{"formula": "PbSrZr2O6", "sg": "P4/mmm", "case": "at 3 GPa", "xc": "GGA-PBE", "lattice constant a [Å]": 4.152, "lattice constant c [Å]": 8.309, "density [g/cm³]": 6.646, "mean distance to the nearest neighbour [Å]": 2.243, "shortest distance from Zr to its first shell of neighbours [Å]": 2.068, "longest distance from Zr to its first shell of neighbours [Å]": 2.086}
{"formula": "ZrVC2", "sg": "R-3m", "xc": "GGA-PBEsol", "lattice constant a [Å]": 3.116, "lattice constant c [Å]": 15.21, "density [g/cm³]": 6.473, "mean distance to the nearest neighbour [Å]": 2.166}
{"formula": "Ga5P3As2", "sg": "R3m", "case": "-0.5% uniaxial deformation along [0001]", "xc": "GFN1-xTB (tight binding)", "volume [Å³/atom]": 23}
{"formula": "rock-salt LiCl", "sg": "Fm-3m", "xc": "GGA-PBEsol", "electron effective mass [m_e]": 0.46}